Computed values

Compound, Space group, Theory, Calculated minimum direct energy gap [eV], measured
ZnCd4Te5, "I-4, #82", r2SCAN meta-GGA, 1.256, "Cd0.8Zn0.2Te (alloy, F-43m): optical gap 1.57 eV (300 K, transmission cut-on energy, optical transmission)"